DFT results

* Fe3CoS6 [R-3]: PBEsol E<sub>f</sub> -0.49 eV atom⁻¹
* In4N2AsSb [P-4m2]: MS-B86bl average volume per atom 23.0 Å³ per atom
* demicheleite-(Br) (bismuth sulfobromide) [Pnma]: LDA electron effective mass 0.35 mₑ
* Dy3Ag3Si2Ge [P-62m]: PBEsol unit-cell parameter a 6.970 Å, lattice constant c 4.207 Å, mass density 8.818 g/cm³, average nearest-neighbour interatomic distance 2.756 Å
* C26H16Se2 [P2/c]: HSE06+D3(BJ) electron effective mass 2.03 mₑ
* Mo<sub>5</sub>Ti<sub>2</sub> [R-3m]: MACE-MPA-0 (machine-learned potential) (remark: without LO-TO splitting) ω<sub>max</sub>(Γ) 285 cm^-1
* Cl<sub>2</sub>Cs<sub>3</sub>ORb [Immm]: HSE06 average volume per atom 39.7 Å³ per atom
* LiPtVZn [F-43m]: r2SCAN E<sub>f</sub> -0.43 eV atom⁻¹